DFT results

| Compound | Symmetry | Case | Functional | Remark | Result | experiment |
|---|---|---|---|---|---|---|
| HfTaSe4 | C2/m | sheet, 3 layers | PBE+D3(BJ) | - | mean distance to the nearest neighbour 2.614 Å; height between the outermost atoms 15.50 Å; mean spacing of the layers 6.105 Å | - |
| potassium iodide (KI) | - | (001) thin film, ≈10 Å thick, K → Na substitution at the outermost K sites | DFT-HSE06 | - | calculated band gap 4.49 eV | - |
| TiMoN2 | P-3m1 | (10-10)-oriented surface, thickness t = 7.3 Å | DFT-PBE | - | density of states within about 0.2 eV of the Fermi level 0.569 states/eV per atom | - |
| LiBiS2 | R-3m | - | DFT-r2SCAN | - | mean electronic relative permittivity 8.681; long-wavelength refractive index (mean over directions) 2.946 | - |
| SnPtS2Se2 | P3m1 | - | HSE06@PBE | - | calculated widest gap near the Fermi level 0.892 eV; calculated gap between filled and empty levels 0.892 eV | - |
| NiCu2 | Fm-3m | Mn substituting for Ni, 1 out of 8 | AM05 | doubtful: it includes the strain energy of another functional's geometry | substitution energy 0.62 eV | - |
| ordered Hf0.5Ti0.5O2 | P2/c | - | DFT-HSE06 | - | calculated band gap 4.43 eV | Hf0.5Ti0.5O2 (orthorhombic, Pbcn): optical gap = 3.42 eV (film, as deposited, indirect allowed transition, XPS Hf:Ti 0.48:0.52, optical absorption) |
| WMo3Te8 | P-6m2 | Sb substituting for Te (site 4 of 4), 1 in 24 | rev-vdW-DF2 | - | lattice constant a 3.540 Å; lattice constant c 27.85 Å; mean distance from the doped site to its 3 nearest neighbours 2.749 Å; change in volume per atom -0.780 % | - |
| In3AlO6 | R3 | neutral In vacancy (site 2 of 3), 40-atom cell | DFT-PBEsol | - | calculated widest gap near the Fermi level 1.544 eV; calculated gap between filled and empty levels 0.040 eV | - |
| LaTiGe2 | Cmcm | (001)-oriented surface, thickness t = 4.1 Å | PET-OMat-S (machine-learned potential) | - | surface energy 1.14 J/m2 | - |
| Mn2Fe5Co | C2/m | - | PET-OMat-S (machine-learned potential) | - | energy of formation 0.05 eV/atom | - |
| Ti2CN | R-3m | (11-20) surface, 6.0 Å film | r2SCAN+D3(BJ)-ATM | - | calculated band gap 0.00 eV | - |